amorphous form of In2O3, In atom (bonded to 6 O; 2.92 Å from the defect) at an O vacancy holding two H (charge 0; as two H on metals; the missing O was bonded to 4 In; nearest metals In at 2.0 Å, In at 2.2 Å, In at 2.3 Å, In at 2.4 Å and In at 3.3 Å) by HSE06 on r²SCAN geometries (remark: such values missed their lab check, which had only other elements; a learned potential made the glass) => quadrupole coupling C_Q of ¹¹⁵In 210 MHz
In-Zn-O in the amorphous phase (In:Zn at. ratio 5:1), In atom (bonded to 5 O at 2.05 to 2.30 Å), quenched, defect-free, sample ID 3 by DFT (r2SCAN) (remark: such values missed their lab check, which had only other elements; a learned potential made the glass) => quadrupole coupling C_Q of ¹¹⁵In -197 MHz, field-gradient asymmetry η 0.54
In-Ga-O in the amorphous phase (In:Ga at. ratio 1:1), In atom (bonded to 5 O at 2.05 to 2.37 Å) (the lower in coupling of 2 such), quenched, defect-free, sample ID 8 by DFT (r2SCAN) (remark: such values missed their lab check, which had only other elements; a learned potential made the glass) => quadrupole coupling C_Q of ¹¹⁵In -260 MHz, field-gradient asymmetry η 0.72
In-Zn-O in the amorphous phase (In:Zn at. ratio 1:2), In atom (bonded to 5 O; 3.53 Å from the defect) at an O vacancy holding one H (charge +1; as H on metal; the missing O was bonded to 5 Zn; nearest metals Zn at 1.9 Å, Zn at 2.0 Å, Zn at 2.1 Å, Zn at 2.4 Å and Zn at 2.5 Å) by DFT (r2SCAN) (remark: such values missed their lab check, which had only other elements; a learned potential made the glass) => quadrupole coupling C_Q of ¹¹⁵In -111 MHz, field-gradient asymmetry η 0.07